PBEsol predicts that CeAgSi2 (space group Cmcm) has a density of states within about 0.2 eV of the Fermi level of 1.433 states/eV per atom, a spin polarisation near the Fermi level of 27.53 % and a largest spin moment on one atom of 0.242 μB.
PBEsol predicts that Na substituting for Al (6-fold site) in Pt2Al3 (space group P-3m1) (1 in 18) has a density of states within about 0.4 eV of the Fermi level of 0.216 states/eV per atom.
HSE06 predicts that the (001) surface plane of Ca2W2N5 (space group C2/m) (11.4 Å film) (remark: doubtful: it includes the strain energy of another functional's geometry) has a surface energy of 0.75 J/m2.
PBEsol+DMFT gives Nb substituting for Ta in Sr3Ta2O7 (space group I4/mmm) (1 in 4) a largest lasting moment of a d shell in the paramagnet of 0.533 μB and a largest instantaneous moment of a d shell of 1.642 μB.